Simulation summary

At the r²SCAN+rVV10 level, a (114)-oriented BeSnSb$_{2}$ surface [I-42d, #122] shows a surface formation energy of 0.81 J/m^2.

At the DFT (r2SCAN) level, a (112)-oriented SrAuGa surface [Imm2, #44] shows a surface formation energy of 0.82 J/m^2.

At the DFT (r2SCAN) level, the (0001) surface of Nd2Ho2Ir3 [R-3m] shows a surface formation energy of 0.62 J/m^2.

At the DFT (r2SCAN) level, a (221)-oriented Ca$_{3}$SnF$_{2}$ surface [Cmcm, #63] shows a surface formation energy of 0.66 J/m^2.

According to r²SCAN+U, a (11-1)-oriented Ca$_{2}$MnSnO$_{6}$ surface [P2$_{1}$/c, #14] has a surface formation energy of 1.44 J/m^2.

At the DFT (r2SCAN) level, a (001) slab of CaNb$_{2}$O(P$_{4}$O$_{13}$)(P$_{2}$O$_{7}$) [C2/m, #12] (remark: may be polar) shows a surface formation energy of 0.86 J/m^2.

According to DFT (r2SCAN), the (100) surface of orthorhombic ZnSiN2 [Pna21] has a surface formation energy of 2.14 J/m^2.

At the DFT (r2SCAN) level, the (001) surface of LiNb3O8 [P21/c] shows a surface formation energy of 0.74 J/m^2.

According to DFT (r2SCAN), a (112)-oriented IrCu$_{2}$Ga$_{7}$ surface [P4/mnc, #128] has a surface formation energy of 0.88 J/m^2.

At the DFT (r2SCAN) level, the (011) surface of Ga2TiO5 [Cmcm] (remark: may be polar) shows a surface formation energy of 1.44 J/m^2.

At the r²SCAN+rVV10 level, a (101) slab of beryllium diphosphide (BeP$_{2}$) [I4$_{1}$/amd, #141] shows a surface formation energy of 1.28 J/m^2.

At the DFT (r2SCAN) level, a (0001)-oriented YCo$_{3}$Ni$_{2}$ surface [P6/mmm, #191] shows a surface formation energy of 2.23 J/m^2.

At the r²SCAN+rVV10 level, a (22-1)-oriented Bi$_{3}$SbTe$_{2}$ surface [C2/c, #15] shows a surface formation energy of 0.36 J/m^2.

According to DFT (r2SCAN), a (001)-oriented CuSiON surface [Cmce, #64] has a surface formation energy of 1.82 J/m^2.

At the DFT (r2SCAN) level, a (10-13)-oriented La$_{2}$GdO$_{3}$ surface [P-3m1, #164] shows a surface formation energy of 1.01 J/m^2.

According to r²SCAN+rVV10, the (11-23) surface of Ta2Be3Zn [R-3m] has a surface formation energy of 2.89 J/m^2.

According to DFT (r2SCAN), the (211) surface of VMo5B4 [P4/m] has a surface formation energy of 2.98 J/m^2.

According to DFT (r2SCAN), a (0001)-oriented Sr$_{2}$F$_{5}$ surface [R3m, #160] has a surface formation energy of 0.31 J/m^2.

According to DFT (r2SCAN), a (021)-oriented ZrSi2-type hafnium disilicide surface has a surface formation energy of 1.40 J/m^2.

According to DFT (r2SCAN), the (10-10) surface of Sr3Al3NbSi2O14 [P321] has a surface formation energy of 1.23 J/m^2.

At the DFT (r2SCAN) level, a (001)-oriented Ba$_{10}$Sb$_{4}$O$_{3}$ surface [I4/mmm, #139] shows a surface formation energy of 0.31 J/m^2.

According to r²SCAN+rVV10, a (10-2)-oriented TlBiP$_{2}$Se$_{6}$ surface [P2$_{1}$/c, #14] has a surface formation energy of 0.33 J/m^2.

At the DFT (r2SCAN) level, the (110) surface of Co2VSi [Fm-3m] shows a surface formation energy of 2.46 J/m^2.

According to r²SCAN+rVV10, a (130)-oriented Rb$_{2}$PtAs$_{2}$ surface [Cmcm, #63] (remark: may be polar) has a surface formation energy of 0.46 J/m^2.

According to DFT (r2SCAN), the (10-12) surface of Mg2IrSn [P63/mmc] has a surface formation energy of 1.18 J/m^2.

According to DFT (r2SCAN), a (210)-oriented Y$_{2}$Zr$_{3}$Si$_{4}$ surface [P4$_{1}$2$_{1}$2, #92] has a surface formation energy of 1.83 J/m^2.

At the DFT (r2SCAN) level, the (101) face of Ir1 O6 Sr2 Zn1 [I4/m, No. 87] shows a surface formation energy of 1.06 J/m^2.

At the DFT (r2SCAN) level, a (101)-oriented NaZn$_{2}$GaTe$_{4}$ surface [I-42m, #121] shows a surface formation energy of 0.26 J/m^2.

According to r²SCAN+rVV10, the (210) surface of half-Heusler TiNiSn [F-43m] (no spin) has a surface formation energy of 2.39 J/m^2.

According to DFT (r2SCAN), the (105) surface of Y5SbSe4 [Immm] has a surface formation energy of 0.51 J/m^2.

According to r²SCAN+rVV10, a (100)-oriented Ba$_{3}$InAs$_{3}$ surface [Pnma, #62] has a surface formation energy of 0.45 J/m^2.

At the DFT (r2SCAN) level, a (001)-oriented beta-distrontium silicate surface [P2$_{1}$/c, #14] shows a surface formation energy of 0.86 J/m^2.